a-Ta2O5 with an OH site density of 4.7 sites/nm², reaction O-H* + Ru(tmm)(CO)3 → O-Ru(CO)3(tmm·H)* (Ru(tmm)(CO)3 = tricarbonyl(trimethylenemethane)ruthenium) at a full inhibitor layer of bis(dimethylamino)dimethylsilane (bound by SiMe2(NMe2)2 + H* → SiC4H12N* + C2H7N; 3.1 per nm²), less one molecule per cell,, 1.27 nm² cell, gas at 10 Pa by transition-state theory on ωB97M-V//r2SCAN+rVV10 (remark: not checked against measurements; from a constrained structure, not a true saddle; one patch of a glass that a learned potential made; the slab has a lower form; with estimated vibrations) → Arrhenius activation energy of the reaction from the adsorbed state (250 °C) 1.16 eV, log10 of the rate constant of the reaction from the adsorbed state in s⁻¹ (250 °C) 1.8, log10 of the reverse rate constant in s⁻¹ (250 °C) 2.0, log10 of the forward rate per site in s⁻¹, ignoring the reverse reaction (250 °C) -7.3
amorphous Si3N4 with 4.3 NH2 and 4.3 NH per nm², reaction N-H* + Hf(NEtMe)4 → N-Hf(NEtMe)3* + HNEtMe (Hf(NEtMe)4 = tetrakis(ethylmethylamido)hafnium) at a full inhibitor layer of acetylacetone (enol) (bound by Hacac + NH2* → C5H7O2* + NH3; 3.4 per nm²), less one molecule per cell,, 1.16 nm² cell, gas at 10 Pa by transition-state theory on ωB97M-V//r2SCAN+rVV10 (remark: not checked against measurements; crowded by its periodic images; from a constrained structure, not a true saddle; its edge-sharing tetrahedra may be unusually reactive; one patch of a glass that a learned potential made; the slab has a lower form; with estimated vibrations) → Arrhenius activation energy of the reaction from the adsorbed state (250 °C) 2.42 eV, log10 of the rate constant of the reaction from the adsorbed state in s⁻¹ (250 °C) -10.2
pristine Cu(111), reaction Hf(NO3)4 → HfN4O12* (with its ring open) at a full inhibitor layer of acetic acid (bound by AcOH → C2H3O2* + ½ H2; 6.7 per nm²), 1.48 nm² cell, gas at 10 Pa by transition-state theory on optB88-vdW//r2SCAN+rVV10 (remark: not checked against measurements; an unconfirmed saddle; the inhibitors move aside, over an unknown barrier; with estimated vibrations) → Arrhenius activation energy of the reaction from the adsorbed state (250 °C) 1.02 eV, log10 of the rate constant of the reaction from the adsorbed state in s⁻¹ (250 °C) 3.2, log10 of the reverse rate constant in s⁻¹ (250 °C) 0.3, log10 of the forward rate per site in s⁻¹, ignoring the reverse reaction (250 °C) -3.9
a-SiO2 with an OH site density of 4.1 sites/nm², reaction O-H* + Mo(MeCp)(CO)2(NO) → O-Mo(CO)2(NO)* + MeCpH (Mo(MeCp)(CO)2(NO) = dicarbonyl(methylcyclopentadienyl)(nitrosyl)molybdenum), 1.45 nm² cell, gas at 10 Pa by transition-state theory on r2SCAN+rVV10 (remark: this method missed its lab check on sticking probabilities; one patch of a glass that a learned potential made; the slab has a lower form) → Arrhenius activation energy of the reaction from the adsorbed state (250 °C) 1.77 eV, log10 of the prefactor of the reaction from the adsorbed state in s⁻¹ (250 °C) 14.2, log10 of the rate constant of the reaction from the adsorbed state in s⁻¹ (250 °C) -2.9, log10 of the reverse rate constant in s⁻¹ (250 °C) 3.2, log10 of the reaction probability per collision (250 °C) -11.8
clean TiN(100) surface, reaction C6H6N* + H2O → aniline + OH* at a full inhibitor layer of aniline (bound by aniline → C6H6N* + ½ H2; 4.5 per nm²), 1.78 nm² cell, gas at 10 Pa by transition-state theory on optB88-vdW//r2SCAN+rVV10 (remark: r2SCAN+rVV10 missed its lab check on layers' densities and losses) → Arrhenius activation energy of the reaction from the adsorbed state (250 °C) 0.08 eV, log10 of the rate constant of the reaction from the adsorbed state in s⁻¹ (250 °C) 12.0, log10 of the reverse rate constant in s⁻¹ (250 °C) 10.5, Arrhenius activation energy of desorption of the gaseous product (250 °C) 1.71 eV, log10 of the rate constant of desorption of the gaseous product in s⁻¹ (250 °C) 2.2, log10 of the reaction probability per collision (250 °C) -2.9
pristine W(110), reaction IiPr → C9H15N2* + H* (by C-H scission; IiPr = 1,3-diisopropylimidazol-2-ylidene), 1.13 nm² cell, gas at 10 Pa by transition-state theory on optB88-vdW//r2SCAN+rVV10 (remark: r2SCAN+rVV10 missed its lab check on sticking probabilities) → Arrhenius activation energy of the reaction from the adsorbed state (250 °C) 0.46 eV, log10 of the rate constant of the reaction from the adsorbed state in s⁻¹ (250 °C) 8.2, log10 of the reverse rate constant in s⁻¹ (250 °C) 4.3, log10 of the reaction probability per collision (250 °C) 0.0
pristine Ru(0001), reaction AlMe2(OiPr) → AlMe(OiPr)* + Me* (AlMe2(OiPr) = isopropoxodimethylaluminium) at a full inhibitor layer of bis(dimethylamino)dimethylsilane (bound by SiMe2(NMe2)2 → SiC6H17N2* + ½ H2; 1.9 per nm²), 1.57 nm² cell, gas at 10 Pa by transition-state theory on r2SCAN+rVV10 (remark: not checked against measurements; from a constrained structure, not a true saddle; the inhibitors move aside, over an unknown barrier; the top may be a constrained point on the way into the layer; with estimated vibrations) → Arrhenius activation energy of the reaction from the adsorbed state (250 °C) 0.72 eV, log10 of the prefactor of the reaction from the adsorbed state in s⁻¹ (250 °C) 13.1, log10 of the rate constant of the reaction from the adsorbed state in s⁻¹ (250 °C) 6.1, log10 of the reverse rate constant in s⁻¹ (250 °C) 6.5, log10 of the forward rate per site in s⁻¹, ignoring the reverse reaction (250 °C) 3.0
pristine Mo(110), reaction Ru(EtCp)2 → C14H17Ru* + H* (by C-H scission; Ru(EtCp)2 = bis(ethylcyclopentadienyl)ruthenium) at a full inhibitor layer of (dimethylamino)trimethylsilane (bound by SiMe3(NMe2) → SiC5H14N* + ½ H2; 2.0 per nm²), less one molecule per cell,, 1.54 nm² cell, gas at 10 Pa by transition-state theory on rev-vdW-DF2//r2SCAN+rVV10 (remark: not checked against measurements; an unconfirmed saddle; with estimated vibrations) → Arrhenius activation energy of the reaction from the adsorbed state (250 °C) 0.26 eV, log10 of the rate constant of the reaction from the adsorbed state in s⁻¹ (250 °C) 10.5, log10 of the reverse rate constant in s⁻¹ (250 °C) 10.8, log10 of the reaction probability per collision (250 °C) 0.0